Calculated properties

[PBEsol] TaTi3V4Si4 (space group I4mm): D(E) averaged from about 0.4 eV below to about 0.4 eV above EF = 0.536 states/eV per atom
[BEEF-vdW] TaW3S7Te (space group P3m1), neutral S interstitial, 36-atom cell (remark: doubtful: the cells may differ in a second way, such as a distortion that only some of them made, so their differences needn't come from the stated change): D(E) averaged from about 0.4 eV below to about 0.4 eV above EF = 0.225 states/eV per atom
[v2-sregTM] Sr3Ag9Zn2 (space group Immm), substitutional Ca impurity at the Sr site (CaSr) (16-fold site), 16.7% Ca substitution: D(E) averaged from about 0.4 eV below to about 0.4 eV above EF = 0.389 states/eV per atom
[LAK] YPd2Al (space group P63/mmc), neutral Y-on-Pd antisite defect (YPd), supercell size: 32 atoms: D(E) averaged from about 0.4 eV below to about 0.4 eV above EF = 0.524 states/eV per atom
[r2SCAN] BaSrCa2Cu (space group P2/m), substitutional La impurity at the Ba site (LaBa), 1-in-6 replacement: D(E) averaged from about 0.4 eV below to about 0.4 eV above EF = 0.989 states/eV per atom
[PBEsol] ThSi2-type yttrium disilicide, substitutional Bi impurity at the Si site (BiSi), 1-in-20 replacement: D(E) averaged from about 0.4 eV below to about 0.4 eV above EF = 0.400 states/eV per atom
[r²SCAN+rVV10] W4Ag (space group I4/m), substitutional Cu impurity at the Ag site (CuAg), 1-in-5 replacement: D(E) averaged from about 0.4 eV below to about 0.4 eV above EF = 0.707 states/eV per atom
[PBEsol] Hf2ZrC2 (space group R-3m), Sc substituting for Zr, 1 in 7: D(E) averaged from about 0.4 eV below to about 0.4 eV above EF = 0.489 states/eV per atom
[rev-vdW-DF2] B3N2As (space group P3m1): D(E) averaged from about 0.4 eV below to about 0.4 eV above EF = 0.083 states/eV per atom
[HSE06] Zn3Ga3Al (space group R-3), neutral vacancy on the Al sublattice (VAl), supercell size: 28 atoms: D(E) averaged from about 0.4 eV below to about 0.4 eV above EF = 0.267 states/eV per atom
[HSE06] Ca3Ag7Zn2 (space group C2/m), neutral vacancy on the Zn sublattice (VZn), supercell size: 36 atoms: D(E) averaged from about 0.4 eV below to about 0.4 eV above EF = 0.397 states/eV per atom
[AM05] Au5Sb3 (space group Pmm2) (remark: doubtful): D(E) averaged from about 0.4 eV below to about 0.4 eV above EF = 0.349 states/eV per atom
[v2-sregTM] Mo2P3 (space group P-6m2), neutral vacancy on the Mo sublattice (VMo), supercell size: 35 atoms: D(E) averaged from about 0.4 eV below to about 0.4 eV above EF = 0.297 states/eV per atom
[MS-B86bl] Hf2Ta5NbC8 (space group R3m), Zr substituting for Hf (site 2 of 2), 25% Zr: D(E) averaged from about 0.4 eV below to about 0.4 eV above EF = 0.279 states/eV per atom
[HSE06] Y2Ta2C3 (space group P-1), neutral C vacancy (next to 2 Ta), 35-atom cell: D(E) averaged from about 0.4 eV below to about 0.4 eV above EF = 0.377 states/eV per atom
[LDA] MnNb2Ge (space group Ama2): D(E) averaged from about 0.4 eV below to about 0.4 eV above EF = 0.620 states/eV per atom, enthalpy of mixing ΔH_mix from the Pm-3n end members Mn3Ge and Nb3Ge = -11.13 meV/atom
[TM] YbScBi4O8I2 (space group I4/mmm): D(E) averaged from about 0.4 eV below to about 0.4 eV above EF = 0.346 states/eV per atom
[HSE06] Yb4Bi3 (space group I-43d), neutral interstitial Xe atom (Xe(i)), supercell size: 28 atoms: D(E) averaged from about 0.4 eV below to about 0.4 eV above EF = 0.497 states/eV per atom
[PBEsol] Hf5C4N (space group C2/m), neutral N-on-C antisite defect (NC) (site 2 of 2), supercell size: 30 atoms: D(E) averaged from about 0.4 eV below to about 0.4 eV above EF = 0.181 states/eV per atom
[PBEsol] 4H hexagonal elemental silver, substitutional Mg dopant (MgAg) (site 1 of 2), 1-in-48 replacement: D(E) averaged from about 0.4 eV below to about 0.4 eV above EF = 0.264 states/eV per atom
[r2SCAN] Ta3NbMoS10 (space group R3m): D(E) averaged from about 0.4 eV below to about 0.4 eV above EF = 0.516 states/eV per atom
[OFR2] L21 Co2FeAl, substitutional Mo impurity at the Fe site (MoFe), 1-in-8 replacement: D(E) averaged from about 0.4 eV below to about 0.4 eV above EF = 0.336 states/eV per atom, spin polarisation near the Fermi level = 37.12 %, total spin magnetic moment of the cell = 37.98 μ_B, highest spin moment of any atom = 2.806 μ_B
[OFR2] Ti5VC3N3 (space group Pm), neutral vacancy on the N sublattice (v(N)) (next to 5 Ti and 1 V), supercell size: 24 atoms: D(E) averaged from about 0.4 eV below to about 0.4 eV above EF = 0.369 states/eV per atom
[PBEsol] Pt9Sn2Bi (space group P4/mmm), neutral vacancy on the Pt sublattice (VPt) (site 1 of 4), supercell size: 24 atoms: D(E) averaged from about 0.4 eV below to about 0.4 eV above EF = 0.494 states/eV per atom